Computed values

## zircon-type yttrium orthoarsenate (I4_1/amd)
WC results
me*: 0.46 m_e

## YGe (Pnma), (100) surface, 7.9 Å film
optB86b-vdW results
work function φ: 2.85 eV

## tetragonal Ga4Ti2Ca (I4/mmm)
HSE06 results
near-Fermi-level density of states (DOS, window half-width ≈ 0.4 eV): 0.559 states/eV per atom
modulus of rigidity (Hill average): 52.43 GPa
polycrystalline Young's modulus (Hill): 131.4 GPa
elastic tensor component C11: 148.1 GPa
elastic tensor component C12: 63.86 GPa
elastic tensor component C13: 64.64 GPa

## epsilon-indium(II) selenide, Ir dopant on an In site (site 2 of 2), 1 of 16 replaced
r²SCAN+D3(BJ) results
cell length a: 4.022 Å
length of lattice vector c: 16.60 Å
mean dopant-site bond length (CN = 4): 2.434 Å
volume change per atom: -1.691 %